DFT results

Crystal & Symmetry & Method & Formation energy [eV per atom] \\
\hline
ordered Co$_{2}$Hf$_{0.5}$Zr$_{0.5}$Si$_{2}$ & Cmmm, orthorhombic & DFT-PBEsol & -0.85 \\